Simulation summary

Within r²SCAN, Pd7Sn3 in C2/m, No. 12 is found to have a volume of 16.5 Å³ per atom.